Calculated properties

compound	space group	case	theory	remark	result
AlNi	No. 221	random distribution of Rh on the Ni sublattice, mean over directions with stationary atoms, defect-to-lattice-site ratio 2.8:100, or 6% of the nickel positions	PBEsol + Kubo-Greenwood	-	ρ_res 6.3 uOhm cm; residual resistivity per unit defect concentration 2.2 μΩ cm per % of sites
Al	No. 225	random distribution of Nb on the Al sublattice, mean over directions with stationary atoms, 2.9 defects for every 100 sites of the host lattice	r²SCAN + Kubo-Greenwood on PBEsol geometries	-	ρ_res 19.1 uOhm cm; residual resistivity per unit defect concentration 6.6 μΩ cm per % of sites
amorphous-phase Ru48Mo12N40	-	quenched from the melt, no thermal motion	r²SCAN + Kubo-Greenwood on PBEsol geometries	this method missed its lab check on glasses; some light atoms bonded to each other; not fully relaxed; a learned potential made the glass	electrical resistivity in the T → 0 limit 191 uOhm cm
Al2Cu	No. 140	random distribution of Si on the Al sublattice, mean over directions with stationary atoms, defect-to-lattice-site ratio 2.9:100, or 4% of the aluminum positions	PBEsol + Kubo-Greenwood	the extrapolation to zero broadening is over 20% unsure; may be somewhat high, as the method gives the perfect crystal a resistivity too	ρ_res 4.4 uOhm cm; residual resistivity per unit defect concentration 1.5 μΩ cm per % of sites
Mo3Si	Pm-3n	randomly placed Cl atoms on Mo sites, 6.2 per 100 lattice sites, or 8% of the Mo sites, atoms at rest, averaged over directions	r²SCAN + Kubo-Greenwood on PBEsol geometries	many defects may have changed form on relaxing	ρ_res 88.8 uOhm cm; residual resistivity per unit defect concentration 14 μΩ cm per % of sites
W	No. 229	random distribution of S on the W sublattice, mean over directions with stationary atoms, 12.0 defects for every 100 sites of the host lattice	r²SCAN + Kubo-Greenwood on PBEsol geometries	spin-orbit coupling, which is left out, would probably raise it; not fully relaxed	ρ_res 108 uOhm cm; residual resistivity per unit defect concentration 9.0 μΩ cm per % of sites
CaSi	No. 63	random distribution of Si on the Ca sublattice, mean over directions with stationary atoms, defect-to-lattice-site ratio 6.2:100, or 12% of the calcium positions	r²SCAN + Kubo-Greenwood on PBEsol geometries	the true value may be far higher, owing to localization; the host has few or slow carriers, so it may be off severalfold; many defects may have changed form on relaxing	ρ_res 330 uOhm cm; residual resistivity per unit defect concentration 53 μΩ cm per % of sites
CoSi2	No. 225	C atoms dispersed at random in the lattice interstices, 2.9 per 100 lattice sites, begun near sites of Co, with those atoms pushed between the sites instead, atoms at rest, averaged over directions	LDA + Kubo-Greenwood on PBEsol geometries	not checked against measurements	ρ_res 90.1 uOhm cm; residual resistivity per unit defect concentration 31 μΩ cm per % of sites